Formula; Symmetry; System; Method; E_form [eV/atom]; expt.
Ruddlesden-Popper Ba2ZrS4; -; -; r2SCAN+rVV10; -2.25; -
Na1 O5 Sc1 V3; P2/m, No. 10; -; r2SCAN+U; -2.54; -
Ag2 Br6 Pd1; P-31m, No. 162; -; r2SCAN+rVV10; -0.35; -
Fe1 Pb1 Sb2 Te5; P4_2/m, No. 84; -; r2SCAN+rVV10; -0.08; -
Be11 Gd2 Ir6; R-3m, No. 166; -; DFT-r2SCAN; -0.54; -
dolomite-type MgCd(CO3)2; R-3; -; DFT-r2SCAN; -1.87; -
Ba1 Ga2 Te4; I422, No. 97; -; DFT-r2SCAN; -0.94; -
ZrCoSi; Pnma; -; DFT-PBE; -0.87; -
dhcp iron monohydride; P6_3/mmc, No. 194; -; DFT-r2SCAN; 0.07; -
AgBiSe2; R-3m; -; r2SCAN+rVV10; -0.32; AgBiSe2 (P-3m1): formation enthalpy -94.1 kJ/mol (298 K, EMF)
sodium zinc phosphate; C2, No. 5; -; DFT-r2SCAN; -2.21; -
Li1 Ni1 O6 Y2; P2_1/c, No. 14; -; DFT-r2SCAN; -2.51; -
Cu5 O8 Zn1; I-4m2, No. 119; -; DFT-r2SCAN; -0.78; -
F6 Gd1 Rb3; P2_1/c, No. 14; -; DFT-r2SCAN; -3.51; -
Be2 Co1 Ni1; Fm-3m, No. 225; -; DFT (LDA); -0.47; -
As2 Ba2 Cr3 O2; I4/mmm, No. 139; -; DFT-r2SCAN; -1.51; -
Cu2O(SO4); P-1; -; r2SCAN+rVV10; -1.12; Cu2O(SO4) (C2/m): formation enthalpy -223.8 kcal/mol (single crystal, 298 K)
TiV2Sb; P42/mmc; -; DFT-PBE; -0.23; -
PbBiO2Br; Cmcm; -; DFT-PBE; -1.20; -
Cl6 K2 Li1 W1; Fm-3m, No. 225; -; r2SCAN+rVV10; -1.74; -
Al3 C4 Hf2; P6_3/mmc, No. 194; -; DFT-PBE; -0.48; -
LaMnCuSi2; I-4m2; -; DFT-r2SCAN; -0.60; -
Al7 Ni1 Ti1 V1; I4/mmm, No. 139; nonmagnetic calculation; DFT-r2SCAN; -0.43; -
MnPO4; Cmcm; -; DFT-PBE; -1.95; -